First-principles data

According to r2SCAN+rVV10, AlHgS2 (Amm2, orthorhombic) has an E_f of -0.8 eV per atom.

According to r2SCAN, harmonic, NaKB2O4 (C2, monoclinic) has a r2SCAN wavenumber of the lowest Γ-point optical phonon (negative when imaginary) of 57 1/cm, a maximum Γ-point phonon frequency ω_max (r²SCAN, no non-analytic term correction) of 1564 1/cm, a lowest r2SCAN vibrational frequency among modes that double the unit cell (negative for an imaginary mode) of -25 1/cm, a wavenumber of the largest imaginary mode at the r²SCAN level (written as negative, 0 if absent) of -25 1/cm and a phonon cutoff frequency from r2SCAN of 1566 1/cm.

According to r2SCAN+rVV10, for the best-conducting or the mean polarisation, LiIn3 (Pm-3m) has an Epl of the lowest plasmon mode (best-conducting or average polarization) of 11.41 eV.

According to r²SCAN, ScC2O3 (P-1, triclinic) has a clamped-ion dielectric permittivity ε(∞) of 3.56.